First-principles data

With PBEsol, we obtain for a neutral sulfur antisite on the thallium site (S(Tl)) (6-fold site) in Tl3NbS2Se2 (No. 42) (32-atom supercell) a total spin magnetic moment of the cell of 0.925 Bohr magnetons and a largest local magnetic moment (spin contribution) of 0.289 Bohr magnetons.
Calculations on manganese replacing lithium (Mn(Li)) in Li2PNO6 (No. 155) (substitution level 1/8) with PBEsol (remark: doubtful: the moment doesn't fit the electron count, so bands are partly filled on this k-mesh) yield a total spin magnetic moment of the cell of 4.593 Bohr magnetons and a largest local magnetic moment (spin contribution) of 4.788 Bohr magnetons.
Calculations on a neutral vacant lithium site (Vac(Li)) (5-fold site) in Li8TiO6 (No. 185) (30-atom supercell) with PBEsol (remark: doubtful: the moment doesn't fit the electron count, so bands are partly filled on this k-mesh) yield a total spin magnetic moment of the cell of 0.805 Bohr magnetons and a largest local magnetic moment (spin contribution) of 0.295 Bohr magnetons.
Calculations on F substituting for O in TiSiO4 (F-43m) (25% F) with HSE06 yield a total spin magnetic moment of the cell of 1 Bohr magnetons and a largest local magnetic moment (spin contribution) of 0.657 Bohr magnetons.
Calculations on a neutral Al interstitial in Al2SeS (R3m) (28-atom cell) with PBE+D3(BJ) yield a total spin magnetic moment of the cell of 1.001 Bohr magnetons and a largest local magnetic moment (spin contribution) of 0.020 Bohr magnetons.
Calculations on a neutral vacant tungsten site (Vac(W)) in 2H-WSe2 (No. 194) (24-atom supercell) with LDA (remark: doubtful: the moment doesn't fit the electron count, so bands are partly filled on this k-mesh) yield a total spin magnetic moment of the cell of 0.569 Bohr magnetons and a largest local magnetic moment (spin contribution) of 0.095 Bohr magnetons.
With LDA, we obtain for iodine replacing selenium (I(Se)) (site 2 of 2) in Al4TeSe2S (No. 156) (substitution level 1/8) (remark: doubtful: the moment doesn't fit the electron count, so bands are partly filled on this k-mesh) a total spin magnetic moment of the cell of 0.557 Bohr magnetons and a largest local magnetic moment (spin contribution) of 0.025 Bohr magnetons.
Calculations on antimony replacing germanium (Sb(Ge)) in GeSi2O6 (No. 5) (substitution level 1/4) with LDA yield a total spin magnetic moment of the cell of 1 Bohr magnetons and a largest local magnetic moment (spin contribution) of 0.195 Bohr magnetons.